Simulation summary

Ti2Mo2CN (Imm2), -0.8% biaxial strain in the (100) plane by DFT-PBEsol -> longest N–X distance (X = first-shell neighbor) 2.099 Å, out-of-plane strain normal to (100) 0.459 %
Y2ScIn3N6 (C2, no. 5), +0.8% uniaxial strain along [001] by DFT-r2SCAN -> longest N–X distance (X = first-shell neighbor) 2.473 Å, average lateral strain -0.179 %
InB7N8 (Amm2, no. 38) by rev-vdW-DF2 -> longest N–X distance (X = first-shell neighbor) 1.572 Å
Zr3N2O3 (Cmc21, no. 36), -1.5% biaxial strain in the (001) plane by DFT-r2SCAN -> longest N–X distance (X = first-shell neighbor) 2.228 Å, out-of-plane strain normal to (001) 1.195 %
InGaN2 (Pmc21, no. 26), -0.75% uniaxial strain along [010] by DFT-PBEsol -> longest N–X distance (X = first-shell neighbor) 2.168 Å, average lateral strain 0.218 %
NbVN2 (Pmm2, no. 25) by DFT-PBEsol -> longest N–X distance (X = first-shell neighbor) 2.173 Å
B3N2P (Imm2, no. 44) by DFT-r2SCAN -> longest N–X distance (X = first-shell neighbor) 1.667 Å
YScN2 (C2/m, no. 12), +3% biaxial strain in the (001) plane by DFT-PBEsol -> longest N–X distance (X = first-shell neighbor) 2.461 Å, out-of-plane strain normal to (001) -1.421 %
Sc3Ga2AlN6 (Cm, no. 8), at 16 GPa by DFT-r2SCAN -> longest N–X distance (X = first-shell neighbor) 2.138 Å, volumetric change -8.534 %
Ta2Nb3N5 (C2/m, no. 12), at 12 GPa by DFT-r2SCAN -> longest N–X distance (X = first-shell neighbor) 2.309 Å, volumetric change -3.412 %
ScAlN2 (C2/m, no. 12), -0.8% biaxial strain in the (010) plane by DFT-PBEsol -> longest N–X distance (X = first-shell neighbor) 2.226 Å, out-of-plane strain normal to (010) 0.350 %
HfTi3N2 (Amm2, no. 38), +0.5% uniaxial strain along [010] by DFT-PBEsol -> longest N–X distance (X = first-shell neighbor) 2.191 Å, average lateral strain -0.094 %